First-principles data

With r2SCAN, we obtain for KFe2P2 [No. 139] a mean atomic volume of 19.6 A^3/atom.

Calculations on GdIr6SnB2 [No. 123] with PBE yield a density of 16.12 g/cc, a signed distance to the hull of all other phases (positive above) of 148 meV/atom, an energy of cohesion of 6.63 eV atom⁻¹ and an electronic density of states at the Fermi level N(EF) of 0.48 per eV per atom.